Simulation summary

Ti5Mo3C2N2 (space group C2); AM05 (remark: doubtful: it includes the strain energy of another functional's geometry); E_f: -0.85 eV per atom